Calculated properties

Compound; System; Functional; Remark; Nitrogen insertion energy referenced to N2 at 0 K, uncorrected [eV]
wurtzite Al0.67Sc0.33N(0001) film sandwiched between two Pt(111) electrodes under short-circuit boundary conditions; 8 cation planes thick, ordered alloy with zigzag chains of the rarer cation, fcc Pt strained to fit the film, abrupt single-domain model, polarized from bottom to top, with one added N atom in the layer of cation plane 7 from the bottom, one per 55 Å², neutral cell; spin-polarized r²SCAN+rVV10 on geometries relaxed without spin; not checked against measurements; 2.83